Calculated properties

Task: estimate the LAK on r²SCAN geometries result for an O atom (bonded to 1 Ga and 3 Zn; to 1 Ga and 2 Zn without the defect; 3.19 Å from the defect) at interstitial H (charge -1; as H on metal; nearest metals Ga at 1.6 Å, Ga at 2.4 Å, Zn at 2.4 Å, Ga at 2.8 Å and Zn at 2.9 Å) in a-InGaZnO (In:Ga:Zn = 1:3:2) (remark: such values missed their lab check; a learned potential made the glass; usually not the lowest form at this charge; includes a lasting rearrangement of the glass).
Answer: quadrupole coupling C_Q of ¹⁷O 3.27 MHz

Task: estimate the rev-vdW-DF2 result for cyclo[CCCCHCHCH]* on Al-terminated RuAl(100).
Answer: net Bader charge on the adsorbate -2.08 e, work function change on adsorption (one adsorbate per 1.07 nm²) 0.31 eV and highest harmonic wavenumber of the adsorbate 3069 cm-1

Task: estimate the transition-state theory on optB88-vdW//r²SCAN+rVV10 result for the reaction Ru(tmm)(CO)3 → Ru(tmm)(CO)2* + CO (Ru(tmm)(CO)3 = tricarbonyl(trimethylenemethane)ruthenium) at a full inhibitor layer of HCOOH (bound by HCOOH + NH2* → CHO2* + NH3; 4.3 per nm²) on amorphous Si3N4 film surface with NH2 and NH site densities of 4.3 and 4.3 nm⁻², respectively (1.16 nm² cell, gas at 10 Pa) (remark: not checked against measurements; an unconfirmed saddle; its edge-sharing tetrahedra may be unusually reactive; one patch of a glass that a learned potential made; the slab has a lower form; with estimated vibrations).
Answer: Arrhenius activation energy of the reaction from the adsorbed state (250 °C) 1.63 eV, log10 of the rate constant of the reaction from the adsorbed state in s⁻¹ (250 °C) -2.2, log10 of the reverse rate constant in s⁻¹ (250 °C) 7.3 and log10 of the reaction probability per collision (250 °C) -13.2

Task: estimate the transition-state theory on optB88-vdW//r²SCAN+rVV10 result for bis(ethylcyclopentadienyl)ruthenium adsorbed on a full inhibitor layer of benzenethiol (bound by PhSH → C6H5* + S* + ½ H2; 1.9 per nm²), less one molecule per cell, on bare ruthenium(0001) (1.57 nm² cell) (remark: not checked against measurements; the inhibitors move aside, over an unknown barrier; with estimated vibrations).
Answer: Arrhenius activation energy of molecular desorption (250 °C) 1.77 eV, log10 of the rate constant of molecular desorption in s⁻¹ (150 °C) -2.6, log10 of the rate constant of molecular desorption in s⁻¹ (250 °C) 1.4 and log10 of the rate constant of molecular desorption in s⁻¹ (350 °C) 4.1

Q: What does DD-r²SCAN give for interstitial scandium in c-silicon (net spin 2 μB at charge +1 and 3 μB at charge 0) (remark: the spin is unsure; such values missed their lab check)?
A: The emission width at 0 K (electron capture at charge +1) is 0.08 eV and the emission width at 0 K (hole capture at charge 0) is 0.10 eV.

Q: What does RPBE//r²SCAN+rVV10 give for the reaction O-H* + SiH3(NiPr2) → O-SiH3* + HNiPr2 (first ligand exchange) on hydroxylated wurtzite ZnO(0001), with 5.6 bridging OH per nm² (1.08 nm² cell) (remark: not checked against measurements; the polar slab has an unscreened field)?
A: The reaction energy (from the separated reactants to the separated products) is -0.03 eV, the reaction energy (from the separated reactants to the separated products, at the best site found) is -0.84 eV, the reaction energy (from the separated reactants to the adsorbed products, before desorption) is 0.31 eV and the desorption energy of the gaseous product is -0.35 eV.

Q: What does r²SCAN+rVV10 give for Ge-doped t-ZrO2 (P42/nmc, 6.25% Ge on cation sites) (clamped to the polar phase's (111) plane at 0% biaxial strain, in its own lowest orientation, one quasi-random Zr30Ge2O64 cell) (remark: not checked against measurements)?
A: The mean optical permittivity is 5.03.

Task: estimate the r²SCAN with HSE06 band edges result for N on F's site in rhombohedral YOF (R-3m) (in the growth that favours it most, with chemical potentials relative to the elements of -1.03 eV for N and -5.22 eV for F) (remark: not checked against measurements).
Answer: formation energy with Fermi level at valence band top (charge +3) -2.00 eV, formation energy with Fermi level at valence band top (charge +2) -0.65 eV, formation energy with Fermi level at valence band top (charge +1) 1.38 eV, formation energy with Fermi level at valence band top (charge 0) 4.35 eV, formation energy with Fermi level at valence band top (charge -1) 6.93 eV and formation energy with Fermi level at valence band top (charge -2) 10.19 eV

Task: estimate the DFT (PBEsol) result for wurtzite Al0.67Sc0.33N with 8.33% Zn and 8.33% Ti on the cation sublattice (stress-free, one quasi-random Al24Sc16Ti4Zn4N48 cell, single domain) (remark: not checked against measurements).
Answer: piezoelectric constant e31 -0.77 C/m², piezoelectric constant e15 -0.19 C/m² and piezoelectric constant e31,f of a clamped film -4.35 C/m²

Q: What does RPBE on rescaled r²SCAN geometries give for Cl bound to the Si vacancy in orthorhombic nickel monosilicide (Pnma) (Cl next to 6 Ni, including the vacancy's formation, Cl taken from HCl with release of H2, removed Si referred to the pure element) (remark: not checked against measurements)?
A: The solution energy (without zero-point energy) is 3.60 eV and the solution energy (with zero-point energy from r2SCAN) is 3.60 eV.

Task: estimate the HSE06 on r²SCAN geometries result for an O atom (bonded to 1 In and 2 Ga; to 3 Ga without the defect; 3.78 Å from the defect) at an O vacancy (charge 0; the missing O was bonded to 4 Ga; nearest metals Ga at 1.8 Å, Ga at 2.1 Å, Ga at 2.3 Å, Ga at 2.3 Å and Ga at 3.2 Å) in amorphous In-Ga-O with In:Ga = 1:2 (remark: such values missed their lab check; a learned potential made the glass).
Answer: quadrupole coupling C_Q of ¹⁷O 6.22 MHz

Task: estimate the ωB97X-D3(BJ) result for gaseous CrO⁻ (sextet, anion of: chromium monoxide) (remark: a ground state's spin is unsure).
Answer: Hirshfeld charge on the Cr atom -0.32 e, Hirshfeld charge on the O atom -0.68 e, Hirshfeld spin population on the Cr atom 5.05 and Hirshfeld spin population on the O atom -0.05